Compound	Space group	System	Method	Remark	Result
AlSb (aluminum antimonide)	F-43m	Si atom occupying a Sb lattice site (SiSb), charge -1	DFT (r2SCAN)	-	isotropic on-site force constant of Si 10.5 eV/Å²
monoclinic ZrO2	P21/c	Cr on Zr's site, in its lowest form at each charge	DFT (r2SCAN)	the supercell may bias an open shell's anisotropy; not checked against measurements	lowest principal value of the defect elastic dipole, q = -2, Fermi energy at the valence-band maximum (expansion positive) -1.0 eV; intermediate principal value of the elastic dipole tensor (positive = expansive) for charge state -2, Fermi level at the VBM 3.7 eV; largest elastic dipole eigenvalue at charge -2, Fermi energy at the valence-band maximum (positive if the lattice expands) 9.2 eV